Simulation summary

V₂Mo₃ (space group R3̄m), neutral Vac(Mo) defect (next to 4 Mo and 4 V), supercell of 35 atoms
functional: r²SCAN
mean outward shift of the defect site's first shell of neighbours: -0.055 Å
largest shift of a host atom: 0.075 Å

Cd₃ZnS₃Te (space group R3m)
functional: r²SCAN
calculated smallest direct gap: 1.268 eV

Ti₄GeN₂ (space group Cmcm), Sn(Ti) defect (14-fold site), substitution level 1/24
functional: BEEF-vdW
remark: doubtful: it includes the strain energy of another functional's geometry
substitution energy: 3.85 eV

CaNiSi₂ (112̄0) surface (space group P6₃/mmc), t_film = 7.7 Å
functional: r²SCAN
work function: 3.96 eV

Mg₂Zn₃S₃Te₂ (112̄0) surface (space group R3m), t_film = 8.2 Å
functional: HSEsol
calculated band gap: 2.96 eV

InGa5Se5S (space group Cm)
functional: HISS
calculated smallest direct gap: 2.230 eV
hole mass (harmonic mean over directions): 0.384 m_e

MgPt₅Pd₂ (100) surface (space group I4/mmm), t_film = 7.8 Å
functional: GGA-PBEsol
work function: 5.14 eV

Pb₄SnS₂Se₃ (010) surface (space group Cm), t_film = 6.4 Å
functional: r²SCAN
surface energy: 0.44 J/m2

Mo4ReS9Te (space group Cm)
functional: r²SCAN
calculated band gap: 0.00 eV

LiCrSe₂ (space group R3̄m)
functional: PBEsol+DMFT
calculated band gap: 1.12 eV

KTlTeSe₄ (space group Cm), neutral V(K) defect, relative to the pure elements, supercell of 28 atoms
functional: optB88-vdW
remark: doubtful: it includes the strain energy of another functional's geometry
defect formation energy: 3.19 eV

alpha-FeSO₄ (space group Cmcm), neutral V(Fe) defect, relative to the pure elements, supercell of 36 atoms
functional: GGA-PBEsol
remark: doubtful: it relaxed to a cell whose proportions differ from the given one's by over 8%
defect formation energy: -0.32 eV

Y₅AuSe₄ (100) surface (space group I4/m), t_film = 18.1 Å
functional: GGA-PBEsol
work function: 2.91 eV

Ti₃Ir₂NiGaSi₂ (space group Amm2)
functional: r2SCAN+rVV10
volume: 13.9 Å³/atom

MgIrGe (space group P4/nmm)
functional: LDA+SOC
density of states within about 0.2 eV of the Fermi level: 0.427 states/eV per atom

SrAu2Ga2Sn (space group P-3m1), (11-20) surface, 9.0 Å film
functional: HSE
density of states within about 0.2 eV of the Fermi level: 0.347 states/eV per atom

Mn₄GeS₈ (001) surface (space group F4̄3m), t_film = 9.3 Å
functional: LDA
net moment: 1.15 μB/atom

NiCu (space group R3̄m), neutral V(Cu) defect, in the nickel-rich limit, using a cell of 36 atoms
functional: GGA-PBEsol
defect formation energy: 1.40 eV

Fe₃Ir₈ (100) surface (space group C2/m), t_film = 12.2 Å
functional: HSE
remark: doubtful: it includes the strain energy of another functional's geometry
surface energy: 3.19 J/m2

Ge₂As₂Te₅ (space group P3̄m1), Nb(As) defect, substitution level 1/8
functional: rev-vdW-DF2
substitution energy: -0.16 eV

Ba₂GeP₂ (space group P2₁/c)
functional: GW (G0W0@r2SCAN)
calculated widest gap near the Fermi level: 1.053 eV
calculated gap between filled and empty levels: 1.053 eV

LaMn2BSi2 (space group P4/mmm), Ga substituting for Si, 1 in 8
functional: r²SCAN
largest spin moment on one atom: 1.112 μB

Ba2MgAsSb, (100) film, about 10 Å thick (on the ordered crystal's own axes), with Ca for the outermost Ba
functional: HSE
electron affinity: 2.67 eV

MnTe4 (space group P4/mcc)
functional: PET-OMat-S (machine-learned potential)
remark: not the ground state
volume: 30.2 Å³/atom

AuSnBi (110) surface (space group F4̄3m), t_film = 9.7 Å
functional: HSE
calculated band gap: 0.00 eV

Sc4AgZn (space group P4/mmm), (110) surface, 9.2 Å film
functional: HSE
remark: doubtful: it includes the strain energy of another functional's geometry
surface energy: 1.11 J/m2

Tl₂Cu₂GeTe₄ (space group Fmm2)
functional: r²SCAN
volume: 28.2 Å³/atom

Ru4Ir3RhCo6 (space group Pm)
functional: PET-OMat-S (machine-learned potential)
bulk modulus: 226 GPa

CaMgIn (101̄0) surface (space group P6̄2m), t_film = 20.7 Å
functional: SG4
remark: doubtful
density of states within about 0.2 eV of the Fermi level: 0.605 states/eV per atom

SrCa₃Pt (space group Pm3̄m)
functional: rev-vdW-DF2
Poisson's ratio (Hill average): 0.257

FeNiTe (space group P3̄m1)
functional: rVV10
remark: without LO-TO splitting
top optical phonon: 251 cm-1

Zn₂Ga (space group I4/mmm), Cd(Ga) defect, substitution level 1/9
functional: HSE
density of states within about 0.4 eV of the Fermi level: 0.217 states/eV per atom